First-principles data

MgAu2Al (Fm-3m, #225) / DFT (PBEsol) (remark: doubtful) / mean Fermi velocity ⟨vF⟩ 13.37 10⁵ m/s
L12 FePd3, pressurized to 7.5 GPa / WC (remark: doubtful) / mean Fermi velocity ⟨vF⟩ 3.037 10⁵ m/s
ordered Mg0.5Cd0.5Ag (P4/mmm, #123) / HISS (remark: doubtful) / mean Fermi velocity ⟨vF⟩ 12.83 10⁵ m/s
B2 MnPd / r2SCAN meta-GGA (remark: not the ground state; doubtful) / mean Fermi velocity ⟨vF⟩ 5.448 10⁵ m/s
BaSn (P6_3/mmc, #194), with the lattice vectors of BaBi / DFT (PBEsol) / mean Fermi velocity ⟨vF⟩ 2.635 10⁵ m/s
USn (R-3m, #166), ε = +2.4% along [0001], all other strain components zero / DFT-LDA (remark: doubtful) / mean Fermi velocity ⟨vF⟩ 2.324 10⁵ m/s
L12 VPd3, ε = +4.5% along [001], all other strain components zero / BEEF-vdW (remark: doubtful) / mean Fermi velocity ⟨vF⟩ 2.137 10⁵ m/s
InAs (P-6m2, #187) / HISS+SOC (remark: doubtful) / mean Fermi velocity ⟨vF⟩ 12.36 10⁵ m/s
AgAu2Sb (Pmmm, #47) / r²SCAN-L (remark: doubtful) / mean Fermi velocity ⟨vF⟩ 10.61 10⁵ m/s
B19 VPt (Pmma, #51), [100] axis strained uniaxially by +2.4% / TM / mean Fermi velocity ⟨vF⟩ 3.098 10⁵ m/s / strain-induced change in total energy 11.04 meV atom⁻¹ / uniaxial stress (+ tensile, − compressive) 9.412 GPa
IrPd3 (Pm-3m, #221) / HSE06 hybrid DFT (remark: doubtful) / mean Fermi velocity ⟨vF⟩ 5.554 10⁵ m/s
BaLa2Ir (R-3m, #166) / DFT (PBEsol) (remark: doubtful) / mean Fermi velocity ⟨vF⟩ 2.967 10⁵ m/s
3R-NbS2 (R3m, #160), [11-20] axis strained uniaxially by +1% / DFT-LDA / mean Fermi velocity ⟨vF⟩ 2.531 10⁵ m/s / strain-induced change in total energy 0.945 meV atom⁻¹ / uniaxial stress (+ tensile, − compressive) 1.612 GPa
TiSe (P6_3/mmc, #194) / HSE06 hybrid DFT (remark: doubtful) / mean Fermi velocity ⟨vF⟩ 3.667 10⁵ m/s
WCu3 (Fm-3m), -3.6% biaxial strain in the (001) plane / r2SCAN meta-GGA / mean Fermi velocity ⟨vF⟩ 3.615 10⁵ m/s / strain-induced change in total energy 0.533 meV atom⁻¹ / ⟨σ∥⟩ (tension positive) -0.081 GPa
LiTaPt2 (P4/mmm, #123) / r2SCAN meta-GGA (remark: doubtful) / mean Fermi velocity ⟨vF⟩ 5.795 10⁵ m/s
Lu2IrCo (P4/mmm), at 10 GPa / vdW-DF-cx / mean Fermi velocity ⟨vF⟩ 4.032 10⁵ m/s / spin polarisation of the electronic states near the Fermi level 23.50 % / largest atomic spin magnetic moment 0.322 Bohr magnetons
BaGe2 (P6/mmm, #191) / SOGGA11 (remark: doubtful) / mean Fermi velocity ⟨vF⟩ 5.028 10⁵ m/s
Hf2GaC (R3m, #160), pressurized to 6 GPa / r2SCAN meta-GGA / mean Fermi velocity ⟨vF⟩ 6.340 10⁵ m/s
CsCl-type CoSi (Pm-3m, #221), [001] axis strained uniaxially by +1.6% / rSCAN / mean Fermi velocity ⟨vF⟩ 2.747 10⁵ m/s / spin polarisation of the electronic states near the Fermi level -61.54 % / largest atomic spin magnetic moment 0.923 Bohr magnetons
CaAl2 (R-3m, #166) / DFT (PBEsol) (remark: doubtful) / mean Fermi velocity ⟨vF⟩ 6.542 10⁵ m/s
HgSe (P6_3/mmc, #194) / DFT (PBEsol) / mean Fermi velocity ⟨vF⟩ 2.602 10⁵ m/s
TaMnAl2 (P4/mmm, #123) / DFT-LDA (remark: doubtful) / mean Fermi velocity ⟨vF⟩ 3.209 10⁵ m/s
Ni2MnGa (I4/mmm) / DFT (PBEsol) / mean Fermi velocity ⟨vF⟩ 4.314 10⁵ m/s / largest atomic spin magnetic moment 3.203 Bohr magnetons / MAE (positive for easy axis) -0.106 meV atom⁻¹ / Ku -1.461 MJ/m³ / orbital magnetic moment μL of the most magnetic species 0.024 Bohr magnetons; vs experiment: Ni2MnGa (L2_1 austenite, Fm-3m): ordered moment = 3.84 μB (for Mn, neutron diffraction); Ni2MnGa (martensite): magnetic anisotropy constant = 0.117 MJ/m³ (single crystal, uniaxial constant Ku, martensite phase)
AgCuIn2 (P-6m2, #187) / BEEF-vdW (remark: doubtful) / mean Fermi velocity ⟨vF⟩ 9.703 10⁵ m/s
Zr2SnB (R-3m, #166) / r2SCAN meta-GGA (remark: doubtful) / mean Fermi velocity ⟨vF⟩ 6.058 10⁵ m/s
LaGe (F-43m) / r2SCAN meta-GGA (remark: doubtful) / mean Fermi velocity ⟨vF⟩ 3.702 10⁵ m/s
NbZrN2 (P-6m2, #187), with the lattice vectors of HfZrN2 / DFT (PBEsol) (remark: doubtful) / mean Fermi velocity ⟨vF⟩ 4.107 10⁵ m/s
PdAuGa2 (P4/mmm) / DFT-LDA (remark: doubtful) / mean Fermi velocity ⟨vF⟩ 9.371 10⁵ m/s
CrNi3 (Pmmm), +1.5% biaxial strain in the (001) plane / optB86b-vdW / mean Fermi velocity ⟨vF⟩ 2.436 10⁵ m/s / largest atomic spin magnetic moment 0.000 Bohr magnetons
IrS2 (R-3m, #166) / DFT-LDA / mean Fermi velocity ⟨vF⟩ 2.974 10⁵ m/s
InPb2 (I4/mmm, #139) / DFT-LDA (remark: doubtful) / mean Fermi velocity ⟨vF⟩ 11.70 10⁵ m/s